Computed values

orthorhombic MgLi2Br4 (space group Cmmm, #65) / r²SCAN+rVV10 / formation energy -1.73 eV per atom
rhombohedral Zn8Cd7EuTe8Se8 (space group R3m, #160) / r²SCAN+rVV10 / formation energy -0.70 eV per atom
orthorhombic RuSrLi2Si (space group Cmcm, #63) / r²SCAN / formation energy -0.35 eV per atom
tetragonal Ga4Ni2K (space group P4/mmm, #123) / r²SCAN / formation energy -0.13 eV per atom
monoclinic InScAgNaO4 (space group P21/m, #11) / r²SCAN / formation energy -2.16 eV per atom
Ti6Ta3C6Sb2Cl4 (space group C2/m) / r²SCAN / formation energy -1.01 eV per atom
rhombohedral AlIr3Zr2Ge (space group R3m, #160) / GGA-PBEsol / formation energy -0.86 eV per atom
tetragonal Ti33N38 (space group P4/mmm, #123) / r²SCAN / formation energy -1.75 eV per atom